DFT results

Compound & Symmetry & Case & Method & Remark & Diffusion activation energy at constant vacancy concentration [eV] \\
\hline
cubic ScAl & Pm$\bar{3}$m & vacancy-assisted Be migration, replacing aluminum, with an aluminum-site vacancy as its partner & r2SCAN & this method missed its lab check; the whole cell distorts, so it may depend on the cell's size; an upper bound & 2.82 \\